Calculated properties

| Compound | Space group | System | Theory | Remark | Result |
|---|---|---|---|---|---|
| AsNaTe₂ | #166 | - | an independent-particle absorption spectrum (r²SCAN+rVV10, shifted to G0W0's gap) | on G0W0's gap | birefringence value (Δn) at λ = 1064 nm 1.261; refractive index n (λ = 1064 nm) 4.74 |
| Br₃CaLi | #44 | - | r²SCAN, of the electrons alone | - | refractive index n 1.735; linear birefringence 0.028 |
| Ni2Zn3 | P21/m | - | DFT (r2SCAN) | - | ΔHf -0.20 eV/atom |
| IrScSn₄ | #140 | - | DFT (r2SCAN) | - | volume 22.6 A^3/atom |
| Na2Be3Al2F14 | P1 | - | r²SCAN, of the electrons alone, at long wavelengths | - | linear birefringence 0.005; refractive index n 1.316 |
| CuKTe₃Ti | #20 | - | an independent-particle absorption spectrum (r²SCAN, shifted to HSE06's gap) | - | high-frequency dielectric constant ε∞ in the independent-particle approximation 7.45; long-wavelength birefringence in the independent-particle approximation 0.291; long-wavelength refractive index (IPA) 2.73; polarization-dependent absorption edge shift 0.10 eV; calculated blueshift of the optical absorption onset from the electronic band gap 0.24 eV |
| Ge2PoI2 | R3m | - | r²SCAN+rVV10 | without LO-TO splitting | highest phonon wavenumber at q = 0 (without LO–TO splitting) 194 cm-1 |
| CSbTi₃ | #63 | wavelength: 633, thickness: 10 | DFT-PBEsol | - | CIE 1976 a,b chroma 3; total solar absorptance of a smooth, flat surface 47 %; VLT of a 10 nm film 30 %; width of the energy window where the principal components of Re ε differ in sign 0.00 eV |
| In₃P₂Re | #187 | - | r²SCAN+rVV10, from the optical spectrum | - | ħω_p (Drude) 5.93 eV |
| Li2LuSbS4 | R-3m | - | hybrid DFT (HSE06) | - | calculated direct band gap 1.89 eV; D_calc 4.60 g cm⁻³ |
| H₄RhTi₃ | #123 | - | PBEsol with the coupling to phonons | - | Sommerfeld constant γ 14.25 mJ/(mol K²) |
| Li₂N₂Th | #164 | - | G0W0@r²SCAN | - | calculated smallest vertical QP gap minus fundamental QP gap (G₀W₀ without e–h interaction) 0.26 eV |
| CsPdTe₂ | #64 | temperature: 300 | Boltzmann equation in PET-MAD, on a structure that the potential relaxed and DFT didn't | - | wave-like tunneling fraction of κL at 300 K from the Boltzmann transport equation with a machine learning potential 44 %; proportion of heat-carrying phonon scattering due to 4-phonon interactions at 300 K (Peierls-Boltzmann equation, machine-learning force field) 12 %; phonon MFP at 50% of cumulative κL at 300 K from the Boltzmann transport equation with an MLIP 3.2 nm; aa component of the lattice thermal conductivity tensor at 300 K (phonon Boltzmann equation, ML interatomic potential) 0.17 W/m-K; BTE-calculated LTC along the b axis at 300 K using a machine-learning force field (MLFF) 0.24 W/m-K; MLIP-based BTE lattice thermal conductivity along c at 300 K 0.28 W/m-K |
| BeF₆Ra₂ | #225 | - | DFT (r2SCAN) | - | electronic part of the relative permittivity (εel) 2.49; min. optical phonon freq. (Γ point) 87 cm-1; highest phonon frequency at Γ with the non-analytical term correction 586 cm-1 |
| BiI₂O₂Sb | #51 | - | r²SCAN+D4 | - | electron density-of-states effective mass 0.88 m_e; minimum interband spacing to the next-higher band over near-edge electron states 0.48 eV; electron effective mass in the lightest direction 0.21 m_e; CB to CB+1 separation ΔE at the CBM k-point 0.72 eV; hole DOS mass 2.88 m_e; closest approach in energy of the top valence band to the next lower band around the VBM 0.00 eV |
| F₆KMg₂Na | #38 | - | r²SCAN, of the electrons alone, at long wavelengths | - | refractive index n 1.397; linear birefringence 0.003 |